DFT results

When Ag$_{2}$La$_{2}$ON$_{3}$ (No. 6) is calculated with GGA-PBEsol, the formation energy is -0.60 eV/atom.
We ran GGA-PBEsol on ZrMo$_{2}$C$_{2}$ (No. 71) and found that its formation energy is -0.43 eV/atom.
We ran r²SCAN on ZrInAl$_{2}$ (No. 123) and found that its formation energy is -0.37 eV/atom.
When ordered AlP$_{0.2}$Sb$_{0.8}$ (No. 160) is calculated with HSE (remark: doubtful: it includes the strain energy of another functional's geometry), the formation energy is -0.32 eV/atom.
When NbW$_{2}$RuC$_{4}$ (No. 35) is calculated with GGA-PBEsol, the formation energy is -0.13 eV/atom.
When Ti$_{4}$InGeN$_{2}$ (No. 187) is calculated with HSE (remark: doubtful: it includes the strain energy of another functional's geometry), the formation energy is -1.21 eV/atom.
When SrZn$_{2}$Ge$_{2}$ (No. 12) is calculated with GGA-PBEsol, the formation energy is -0.40 eV/atom.
When In3SbTe2 (I4/mmm) is calculated with r²SCAN, the formation energy is -0.31 eV/atom.
When NbV$_{2}$Si$_{6}$ (No. 21) is calculated with r²SCAN+SOC, the formation energy is -0.46 eV/atom.
When Ce$_{3}$CrN (No. 221) is calculated with r²SCAN (remark: doubtful), the formation energy is -0.46 eV/atom.
When ScZn$_{4}$Al (No. 216) is calculated with HSE, the formation energy is -0.10 eV/atom.
We ran r²SCAN+D3(BJ) on Hf$_{2}$Au$_{3}$Rh (No. 99) and found that its formation energy is -0.72 eV/atom.
We ran vdW-DF-cx on Sr$_{2}$ZnAs$_{2}$ (No. 156) and found that its formation energy is -0.92 eV/atom.
When ScInN2 (P-3m1) is calculated with r²SCAN, the formation energy is -1.07 eV/atom.
We ran LDA on TaNi$_{6}$In (No. 187) (remark: doubtful: it includes the strain energy of another functional's geometry) and found that its formation energy is -0.24 eV/atom.
We ran rev-vdW-DF2 on Au$_{2}$InAlS$_{2}$Se$_{2}$ (No. 1) and found that its formation energy is -0.46 eV/atom.